Crystal & Symmetry & Theory & Result \\
\hline
VO(PO$_{4}$) & C2/m, No. 12 & r²SCAN+rVV10 & valence band DOS mass 2.8 m_e; effective valence band density of states (300 K) 1.2e+20 cm^-3; energy separation between the two highest valence bands 0.23 eV \\
Se & C2/m, No. 12 & r²SCAN+rVV10 & valence band DOS mass 1.3 m_e; effective valence band density of states (300 K) 3.6e+19 cm^-3; energy separation between the two highest valence bands 0.35 eV \\
Zn(H$_{2}$PO$_{4}$)$_{2}$·2H$_{2}$O & P2$_{1}$/c, No. 14 & r²SCAN+rVV10 & valence band DOS mass 9.6 m_e; effective valence band density of states (300 K) 7.4e+20 cm^-3; energy separation between the two highest valence bands 0.00 eV \\
CuSO3 & C2/m & r²SCAN+rVV10 & valence band DOS mass 4.1 m_e; effective valence band density of states (300 K) 2.1e+20 cm^-3; valence-band separation E$_{v1}$ − E$_{v2}$ within the VBM spin channel 0.31 eV \\
C$_{8}$H$_{6}$CuN$_{3}$ & P2$_{1}$/c, No. 14 & r²SCAN+rVV10 & valence band DOS mass 10 m_e; effective valence band density of states (300 K) 8.1e+20 cm^-3; energy separation between the two highest valence bands 0.00 eV \\
Rb(N$_{2}$)(N$_{3}$) & Pmmn, No. 59 & r²SCAN+rVV10 & valence band DOS mass 3.7 m_e; effective valence band density of states (300 K) 1.8e+20 cm^-3; energy separation between the two highest valence bands 0.00 eV \\
SiSe$_{2}$ & P2$_{1}$/c, No. 14 & r²SCAN+rVV10 & valence band DOS mass 4.0 m_e; effective valence band density of states (300 K) 2e+20 cm^-3; energy separation between the two highest valence bands 0.00 eV \\
PtTeSe4 & C2/m & r²SCAN+rVV10 & valence band DOS mass 2.0 m_e; effective valence band density of states (300 K) 7.1e+19 cm^-3; energy separation between the two highest valence bands 0.85 eV \\
PdSnS$_{4}$ & P2/m, No. 10 & r²SCAN+rVV10 & valence band DOS mass 4.6 m_e; effective valence band density of states (300 K) 2.4e+20 cm^-3; energy separation between the two highest valence bands 0.04 eV \\
Tl$_{2}$(SeO$_{3}$)$_{3}$ & P2$_{1}$/c, No. 14 & r²SCAN+rVV10 & valence band DOS mass 14 m_e; effective valence band density of states (300 K) 1.3e+21 cm^-3; energy separation between the two highest valence bands 0.00 eV \\
CaAl$_{2}$(NH$_{2}$)$_{8}$ & Pc, No. 7 & r²SCAN+rVV10 & valence band DOS mass 5.9 m_e; effective valence band density of states (300 K) 3.6e+20 cm^-3; energy separation between the two highest valence bands 0.00 eV \\
IrAsS$_{4}$ & C2/m, No. 12 & r²SCAN+rVV10 & valence band DOS mass 3.2 m_e; effective valence band density of states (300 K) 1.4e+20 cm^-3; energy separation between the two highest valence bands 0.45 eV \\
Li$_{2}$C$_{5}$O$_{5}$·2H$_{2}$O & C2/c, No. 15 & r²SCAN+rVV10 & valence band DOS mass 4.3 m_e; effective valence band density of states (300 K) 2.2e+20 cm^-3; energy separation between the two highest valence bands 0.44 eV \\
SiTe & C2 & r²SCAN+rVV10 & valence band DOS mass 1.2 m_e; effective valence band density of states (300 K) 3.3e+19 cm^-3; energy separation between the two highest valence bands 0.87 eV \\
RbK(NH2)2 & Pm & r²SCAN+rVV10 & valence band DOS mass 3.2 m_e; effective valence band density of states (300 K) 1.4e+20 cm^-3; energy separation between the two highest valence bands 0.23 eV \\
C8H8HoNO9 & P-1 & r²SCAN+rVV10 & valence band DOS mass 11 m_e; effective valence band density of states (300 K) 9.5e+20 cm^-3; energy separation between the two highest valence bands 0.07 eV \\